Compound	Symmetry	Theory	Remark	Formation energy from the elements [eV atom⁻¹]	measured
InBN2	P-6m2	rev-vdW-DF2	-	1.1	-
Hg2Cd3S3Se2	R3m	HSE06	-	-0.5	-
Sr3HfTiO7	I4mm	MACE-MPA-0+D3(BJ) (machine-learned potential)	-	-3.4	-
NbMoTi6	P4/mmm	OFR2	doubtful: it includes the strain energy of another functional's geometry	0.1	-
Nb3Si5C6Ge2	P3m1	r²SCAN-L	doubtful: it includes the strain energy of another functional's geometry	0.1	-
LaLi3Al2	P6/mmm	PET-MAD-S 1.6 (machine-learned potential)	-	-0.2	-
Ca2PdAu3Cd2	P3m1	PBEsol	-	-0.6	-
MgSn3Zn2O6	Cmm2	rev-vdW-DF2	-	-1.5	-
Li2BiSbS2Cl4	Amm2	r2SCAN	doubtful: it includes the strain energy of another functional's geometry	-1.2	-
SmAgO3	Pm-3m	PBEsol	-	-1.4	-
Pb3SnSe4	R-3m	optB88-vdW	doubtful: it includes the strain energy of another functional's geometry	-0.6	-
Sr4BaS5	I4/m	HSE06	-	-2.3	-
Cu2TlAlSe4	Aem2	LDA	doubtful: it includes the strain energy of another functional's geometry	-0.3	-
Au2SnSb	P-6m2	r2SCAN	-	-0.1	-
CaYPTe	R3m	SG4	-	-1.5	-
Ba2HfSTe2Se	Immm	PBEsol	-	-1.7	-
Hf2ZrTi3Sn3	Amm2	BEEF-vdW	-	-0.3	-
KHgBr3	Pm-3m	r2SCAN	-	-1.2	KHgBr3 (phase not stated): formation enthalpy = -550.2 kJ/mol
Sc2Ti2MoAl3	I-4m2	RPA@r²SCAN	-	-0.3	-
Y3PdCd2	P4/mmm	MS2	doubtful: it includes the strain energy of another functional's geometry	-0.5	-
Ag6Au2In	Immm	PBEsol	-	-0.1	-
Y2Zn2Tl	P4/mbm	r²SCAN+rVV10	-	-0.5	-
Zr3As4	I-43d	PBEsol	-	-1.0	-
KIrS2	R-3m	MACE-MPA-0 (machine-learned potential)	-	-0.7	-